At the WC level, a sheet of NbSe2 (+1.5% biaxial strain in its plane) shows a D(E) averaged from about 0.2 eV below to about 0.2 eV above EF of 0.880 states/eV per atom.
At the GFN1-xTB (tight binding) level, Ge3C (space group P3m1, trigonal) ([11-20] axis strained by -2.4%, remaining dimensions unchanged) shows a D(E) averaged from about 0.2 eV below to about 0.2 eV above EF of 0.095 states/eV per atom, an energy relative to the unstrained structure of 4.901 meV per atom and a stress along the uniaxial loading direction (positive for tension) of -3.618 GPa.
According to revTPSS, copper monoxide (CuO) (space group P42/mmc, tetragonal) (pressurized to 8 GPa) has a D(E) averaged from about 0.2 eV below to about 0.2 eV above EF of 0.557 states/eV per atom and a mean carrier speed at the Fermi energy of 2.992 10⁵ m/s.
According to RPBE, CoCuAl2 (space group Cmme) (+3% biaxial strain in the (001) plane) has a D(E) averaged from about 0.2 eV below to about 0.2 eV above EF of 0.139 states/eV per atom.